BeGeP2 in No. 122, Ge_i, in the growth that favours it most; r2SCAN with HSE06 band edges (remark: further charges may be stable); energy of defect formation with the Fermi level at the gap centre 4.86 eV
TiMnIrAl in No. 119; DFT (r2SCAN); EFG V_zz (Mn) 0.035 ×10²¹ V/m²
ZrMn2Ga5 in No. 139; r2SCAN + spin-orbit coupling; μ_orb of Zr (spins ∥ c) -0.005 μ_B; μ_orb of Mn (spins ∥ c) 0.015 μ_B; Zr orbital moment for magnetization along the a axis -0.005 μ_B; Mn orbital moment for magnetization along the a axis 0.014 μ_B
Al(111)/HfC(110) (rock salt structure) interface; r2SCAN+rVV10; work of separation 3.80 J m-2; metal–substrate work of adhesion W_a (not exceeding 2σ_metal) 2.03 J m-2; equilibrium wetting angle θ_eq 0 deg
Rb3As in P63/mmc, holes; r2SCAN + spin-orbit coupling (remark: The undoped crystal's own electrons and holes change the coefficient by 10 μV/K or more up to 10¹⁹ per cm³ at 300 K, up to 10²⁰ at 600 K and up to 10²¹ at 900 K, and the second set's often at heavier doping and lower temperature too. Those values, of which some even have their sign reversed, hang on the gap, and on giving electrons and holes the same relaxation time. r2SCAN usually makes a gap too narrow. HSE06 gives these bands a gap of 0.39 eV); 300 K Seebeck coefficient when doped to 1e+18 carriers per cubic centimeter -120 μV/K
Sc5FeZn4 in No. 123; DFT (r2SCAN); mean spins by Hirshfeld partitioning (Fe) 2.14 μB
La2RuAu in No. 10; DFT (r2SCAN); electric field gradient asymmetry η at the lanthanum nucleus 0.15
diamond cubic Si, Te_Si; hybrid DFT (HSE06) (remark: further charges may be stable); (2+/+) defect level above the top of the valence band 0.67 eV; (2+/+) defect level below the bottom of the conduction band 0.48 eV; (+/0) defect level above the top of the valence band 0.99 eV; (+/0) defect level below the bottom of the conduction band 0.16 eV; vs measured: Si (Fd-3m): defect level above the valence band = 0.73 eV (for Te, double donor, Te+/Te2+ (A-center), optical threshold, approximate, photo-ESR), defect level below the conduction band = 0.1987 eV (for Te, double donor, +/0, substitutional), defect level below the conduction band = 198.8 meV (for Te, neutral substitutional donor, ground state 1s(A1)), defect level below the conduction band = 202 meV (for Te, donor, thermal ionisation energy)